Calculated properties

1. Bi5In2O12 (space group C2/m, #12): r²SCAN ⟨q_Bader⟩(Bi) 2.12 e, ⟨q_Bader⟩(In) 1.95 e, ⟨q_Bader⟩(O) -1.21 e
2. AsSAt (space group P2_1/c, #14): r2SCAN+rVV10 ⟨q_Bader⟩(As) 0.70 e, ⟨q_Bader⟩(S) -0.58 e, ⟨q_Bader⟩(At) -0.12 e
3. Y4Rh3Pd (space group P4/mmm, #123): r²SCAN ⟨q_Bader⟩(Y) 1.62 e, ⟨q_Bader⟩(Rh) -1.67 e, ⟨q_Bader⟩(Pd) -1.46 e
4. C28H32Br2CuN8O2 (space group P-1): r2SCAN+rVV10 ⟨q_Bader⟩(N) -1.31 e, ⟨q_Bader⟩(H) 0.16 e, ⟨q_Bader⟩(Cu) 1.19 e, ⟨q_Bader⟩(C) 0.30 e, ⟨q_Bader⟩(O) -1.22 e, ⟨q_Bader⟩(Br) -0.75 e
5. Sr2AgAl7 (space group P-4m2, #115): r²SCAN ⟨q_Bader⟩(Sr) 1.33 e, ⟨q_Bader⟩(Ag) -1.28 e, ⟨q_Bader⟩(Al) -0.20 e
6. CdSnF6 (space group R-3, #148): r²SCAN ⟨q_Bader⟩(Cd) 1.58 e, ⟨q_Bader⟩(Sn) 2.86 e, ⟨q_Bader⟩(F) -0.74 e
7. C14H12Cl2Cu2N6 (space group C2/c, #15): r2SCAN+rVV10 ⟨q_Bader⟩(Cu) 0.75 e, ⟨q_Bader⟩(C) 0.16 e, ⟨q_Bader⟩(N) -0.57 e, ⟨q_Bader⟩(H) 0.09 e, ⟨q_Bader⟩(Cl) -0.69 e
8. ordered Cs0.5Rb0.5PdO2 (space group Amm2, #38): r²SCAN ⟨q_Bader⟩(Cs) 0.86 e, ⟨q_Bader⟩(Rb) 0.88 e, ⟨q_Bader⟩(Pd) 1.01 e, ⟨q_Bader⟩(O) -0.94 e